Formula, Space group, Case, Method, Remark, Result
Sr4Sn2Bi5, P-1, -, r2SCAN+SOC, -, density of electronic states g(E) within roughly 0.4 eV on either side of the Fermi level 0.426 states/eV per atom
LaOAt, -, "neutral O-site vacancy (V_O) in a sheet, 24-atom simulation cell", HSE06, -, E_vac − E_CBM 2.33 eV
Sc6ZnTe2, P-62m, "(10-10) surface, 6.7 Å film", HISS, -, calculated Eg 0.00 eV
BaSrCu2O8, P1, -, HSE06, -, V/N 13.9 Å3/atom
AgSn5, Fmmm, "Cu atom occupying an Ag lattice site (Cu_Ag), 1/4 substitution", PET-OMAD-S (machine-learned potential), -, substitution energy E_sub 0.08 eV
CaRuCuSi2, -, "(100)-oriented slab, with a thickness of about 8 Å", LDA, -, work function 4.15 eV
HgZn5Se3Te3, P3m1, "neutral Te self-interstitial (Te_i), 36-atom host supercell, chemical potentials taken from the elemental phases", r2SCAN, -, E_form 2.30 eV
LuScTl2Se4, P2/m, -, PET-OMat-S (machine-learned potential), -, V/N 27.5 Å3/atom
NiAu3, C2/m, "Mn atom occupying a Ni lattice site (Mn_Ni), 1/8 substitution", BEEF-vdW, doubtful: it includes the strain energy of another functional's geometry, substitution energy E_sub -0.59 eV
Nb3Ru, P4/mmm, -, SG4, -, density of electronic states g(E) within roughly 0.4 eV on either side of the Fermi level 0.634 states/eV per atom
Ca2MnI6, R-3, -, BEEF-vdW, doubtful: it includes the strain energy of another functional's geometry, ΔHf -1.48 eV/atom
Pd9Au2Ag, P4/mmm, "neutral interstitial N (N_i), 24-atom simulation cell", HSE06, -, density of electronic states g(E) within roughly 0.4 eV on either side of the Fermi level 0.664 states/eV per atom